First-principles data

- amorphous Ta$_{0.7}$Ga$_{0.3}$O$_{2.2}$/GaN stack: DFT-r2SCAN (remark: a learned potential made the glass) dielectric film density 6.275 g/cm³, gate dielectric optical permittivity ε$_{opt}$ 3.552
- interface between Au$_{3}$In and Si(111): r2SCAN with HSE06 band edges (remark: this method failed its lab check) electron Schottky barrier 0.78 eV, hole Schottky barrier 0.34 eV
- monoclinic HfSe$_{3}$(001) grown on monoclinic LaTaO$_{4}$(001): r2SCAN+rVV10 with HSE06 band edges band offset VBM(film) − VBM(substrate) 1.07 eV, band offset CBM(film) − CBM(substrate) -3.10 eV
- In_Si at the TiSi(010)/Si(110) interface, 0.8·10¹⁴ at./cm²: DFT-r2SCAN (remark: the contact is strongly strained; the reference site may not be converged; an idealized interface; this method failed its lab check) ΔE$_{seg}$ (bulk Si → interface) -1.55 eV, segregation energy E$_{seg}$ from the TiSi interior -2.52 eV
- P-3m1 CaZn2P2(0001) on R-3m TlBiS2(0001): r2SCAN+rVV10 work per unit area to separate the interface into two free surfaces 0.33 J/m2, shortest nearest-neighbor distance across the interface 2.77 Å, interface dipole potential 0.63 eV
- Ga substituting for Ge or Si at the Si/Si$_{0.75}$Ge$_{0.25}$(001) interface, 1.66·10¹⁴ at./cm²: DFT-r2SCAN (remark: the alloy is an ordered stand-in) segregation energy E$_{seg}$ from the Si$_{0.75}$Ge$_{0.25}$ interior 0.00 eV, ΔE$_{seg}$ (bulk Si → interface) -0.14 eV, energy of transfer from bulk Si$_{0.75}$Ge$_{0.25}$ to bulk silicon 0.14 eV
- orthorhombic TiGe$_{2}$(111)/tetragonal Pr$_{2}$O$_{2}$Te(102): r2SCAN+rVV10 shortest nearest-neighbor distance across the interface 1.97 Å, interface dipole potential 1.53 eV
- cubic LiZnN(110) grown on cubic C(110): r2SCAN+rVV10 with HSE06 band edges band offset VBM(film) − VBM(substrate) 0.15 eV, band offset CBM(film) − CBM(substrate) -3.25 eV
- P-6m2 GaSe(0001) on R-3m UO2F2(0001): r2SCAN+rVV10 work per unit area to separate the interface into two free surfaces 0.17 J/m2, shortest nearest-neighbor distance across the interface 3.19 Å, interface dipole potential -1.10 eV
- K(110) on SrF2(111) (fluorite structure): r2SCAN+rVV10 with HSE06 band edges electron Schottky barrier 1.40 eV
- rhombohedral Bi$_{4}$Se$_{3}$(0001)/rhombohedral MgPdF$_{6}$(0001): r2SCAN+rVV10 shortest nearest-neighbor distance across the interface 2.74 Å, interface dipole potential -3.38 eV
- crystalline Mo$_{3}$TaN$_{4}$ on an amorphous HfSiO$_{4}$ substrate: DFT-r2SCAN (remark: a learned potential made the glass) separated-electrode WF 3.519 eV, W$_{sep}$ (unrelaxed) 1.310 J/m2
- orthorhombic RuB$_{2}$(100)/hexagonal BN(0001): r2SCAN+rVV10 (remark: this method failed a lab check: work of separation) work per unit area to separate the interface into two free surfaces 0.46 J/m2
- monoclinic Li$_{3}$TaO$_{4}$(001) grown on hexagonal InN(11$\bar{2}$0): r2SCAN+rVV10 with HSE06 band edges band offset VBM(film) − VBM(substrate) -1.89 eV, band offset CBM(film) − CBM(substrate) 3.58 eV
- cubic Ge(110)/orthorhombic LaLuO$_{3}$(100): r2SCAN+rVV10 work per unit area to separate the interface into two free surfaces 1.42 J/m2, shortest nearest-neighbor distance across the interface 1.88 Å, interface dipole potential 1.74 eV
- interface between PdPb$_{2}$ and 4H-SiC(0001): r2SCAN with HSE06 band edges (remark: this method failed its lab check) electron Schottky barrier 1.39 eV, hole Schottky barrier 1.75 eV